Formula & Symmetry & System & Method & Remark & Result \\
\hline
GaSe2 & #2 & 2D form, 2-layer-thick film & HISS & - & ionization energy 5.57 eV \\
PdRuP & #216 & Pd-site Pt, 1 of 8 replaced & r2SCAN & - & lattice parameter a 5.564 Å; mean dopant-site bond length (CN = 4) 2.402 Å; ΔV/V (per-atom volumes) 0.097 % \\
La2Zn3GaGe4 & P-4m2 & neutral Zn-on-La antisite, 30-atom cell, from the pure elements & r2SCAN & - & formation energy E_f 3.58 eV \\
hcp Co & - & substitutional Al dopant, 1 of 36 replaced & r2SCAN & - & density of states within about 0.4 eV of the Fermi energy 0.849 states/eV per atom; spin polarization P close to the Fermi level -66.20 %; largest local spin magnetic moment μ_spin 1.847 μB \\
Cd4MnSe4Te & I-4 & neutral Se vacancy, 30-atom cell & vdW-DF2 & - & net magnetic moment of the simulation cell (spin only) 15 μB; largest local spin magnetic moment μ_spin 4.227 μB \\
RuSn2HfBa4O12 & #166 & - & N12 & doubtful: it includes the strain energy of another functional's geometry & formation energy referenced to the R-3m phases of Ba4HfRu3O12 and Ba4HfSn3O12 9.200 meV atom⁻¹ \\
NbWMn4 & P-3m1 & - & PET-OMat-S (machine-learned potential) & - & bulk modulus B 226 GPa \\
(100) MnRbSe2 surface & #119 & film 3.9 angstroms in thickness & HSE06 & - & electron work function 4.78 eV \\